Computed values

Formula; System; Theory; Shortest nonbonded distance from adsorbate O to surface H [Å]; Largest change in Co-C bond length on adsorption [Å]; Largest change in C-C bond length on adsorption [Å]
CoCp(CO)2 adsorbed on Si(110), with one H on each top Si atom; coverage 0.80 per nm², intact; r²SCAN+rVV10; 2.71; -0.037; -0.024